First-principles data

| crystal | space group | case | functional | remark | result |
|---|---|---|---|---|---|
| cubic yttrium oxide | - | silicon dopant on an yttrium site (Si_Y), lowest formation energy configuration for each q | DFT-HSE06 | the supercell may bias an open shell's anisotropy; not checked against measurements | lowest principal value of the force dipole tensor at defect charge q = +2, Fermi level at the top of the valence band (positive when it dilates the crystal) -12.4 eV; intermediate principal component of the defect elastic dipole in charge state +2, Fermi energy at the valence-band maximum, positive for a defect that expands the host -7.9 eV; largest elastic dipole eigenvalue at charge +2, Fermi energy at the valence-band maximum (positive if the lattice expands) -5.7 eV |
| C on B's site beside C on N's site in free-standing monolayer h-BN | - | - | DFT-HSE06 | a lower bound, as the guest's own compounds aren't counted; not checked against measurements | E_f(q=0) under B-rich conditions with graphite as the C reference 2.10 eV; E_f(q=0) under N-rich conditions with graphite as the C reference 2.10 eV |
| gold | #225 | [111] tensile deformation with full transverse and shear relaxation | DFT-r2SCAN | not checked against measurements; in r2SCAN an instability sets in before the peak | engineering tensile strain at peak stress 16.7 % |
| polar orthorhombic (Pca21) ZrO2 with Ni on 9.38% of the cation sites and compensating vacancies on 4.69% of the O sites | - | stress-free, one quasi-random Zr29Ni3O61 cell, lowest unconstrained path found for polarization reversal in 32 formula units | r2SCAN+rVV10 | not checked against measurements; its saddle is one of uniform reversal | energy barrier for polarization reversal 15.4 meV per formula unit |
| aqueous complex formation ([Ni(H2O)6]^2+ + HO2^- = [Ni(HO2)(H2O)5]^+ + H2O) | - | ligand, in any protonation state: peroxide | r2SCAN-D4/SMD//B3LYP-D4 with no outer waters | the same calculation in ωB97M-V/SMD missed its lab check; the method's mean absolute error on like measurements is 8.8 log units | log₁₀ K_bind (25 °C) 13.2 |
| HCN on the Al/Ni-terminated (110) surface of NiAl | - | - | detailed balance with unit sticking on r2SCAN+rVV10//rev-vdW-DF2 | the same calculation in rev-vdW-DF2 missed its lab check on binding energies | log10 k_des (s⁻¹) at 200 °C 1.1; log10 k_des (s⁻¹) at 300 °C 3.8; log10 k_des (s⁻¹) at 400 °C 5.7 |
| an isolated pair of neutral S and Ir atoms | - | lowest electronic state found, spin-unrestricted | scalar-relativistic r2SCAN | - | number of spin-up minus spin-down electrons with the atoms 0.7 Å apart 1; number of spin-up minus spin-down electrons with the atoms 0.8 Å apart 1; number of spin-up minus spin-down electrons with the atoms 0.9 Å apart 3; number of spin-up minus spin-down electrons with the atoms 1 Å apart 3; number of spin-up minus spin-down electrons with the atoms 1.1 Å apart 3; number of spin-up minus spin-down electrons with the atoms 1.2 Å apart 1 |
| gas-phase addition reaction of MoO2I2 with CH3OH giving Mo(OHCH2O)(OH)I2 | - | - | ωB97M-V//ωB97X-D3(BJ) | not checked against measurements | ΔHr(T = 298 K) -12.0 kJ/mol; ΔrG(100 °C, 1 bar) 46.9 kJ/mol; ΔrG(200 °C, 1 bar) 63.2 kJ/mol; ΔrG(300 °C, 1 bar) 79.2 kJ/mol; ΔrG(400 °C, 1 bar) 95.1 kJ/mol |
| amorphous InGaZnO_x (In/Ga/Zn molar ratio 3/1/1) | - | Zn atom (neighbours O at 1.88, 1.95 and 1.97 Å; H at 1.68 Å; nearest metal Zn at 2.88 Å; 1.68 Å from the defect) at an O vacancy holding one H (charge -1; as H on metal; the missing O was bonded to 3 In; nearest metals In at 1.8 Å, In at 2.0 Å, In at 2.5 Å, Zn at 2.6 Å and In at 3.6 Å) | DFT-r2SCAN | such values missed their lab check; a learned potential made the glass; metals trap two of the electrons, and in HSE06 such forms are almost never as stable as charge +1 | ⁶⁷Zn NQCC (C_Q) 17.2 MHz; quadrupolar asymmetry 0.42 |
| [Ti(NH2O)(OH)3(H2O)](aq) | - | roughly octahedral, singlet, ligand bound by 1 O on N and 1 amine N; ligand, in any protonation state: hydroxylamine | ωB97M-V/SMD//B3LYP-D4 with 12 explicit outer waters | - | intrinsic atomic orbital charge summed over the explicit outer waters 0.05 e |
| reaction Ir(MeCp)(cod)* + O* → Ir(cod)* + cyclo[C(CH3)(O)CHCHCHCH]* on Ir(111) | - | cod: 1,5-cyclooctadiene | RPBE//rev-vdW-DF2 | the path may rise further; only an estimate, as no saddle converged | energy barrier measured from the isolated adsorbed reactants 1.32 eV |
| HCOO* → HCO* + O* on Mo(321) | - | - | rev-vdW-DF2 | not checked against measurements | ΔrE for separately adsorbed species -1.20 eV |